compound & system & method & remark & average metal–oxygen bond distance for surface O bonded to 2 cations [Å] & average net atomic charge (Bader) of surface oxygen with 2 cation neighbors [e] \\
\hline
a free-standing (001) film of 6 cation layers cut from tetragonal (P42/nmc) Hf0.5Zr0.5O2 & indexed on a 3.6 × 3.6 × 5.2 Å cell, Hf and Zr in alternate planes, with 2 × (O replaced by 2 F) on each face per 26 Å² cell & r2SCAN+rVV10 & not checked against measurements; it may have no barrier to the lower form; only metastable & 1.94 & -1.15 \\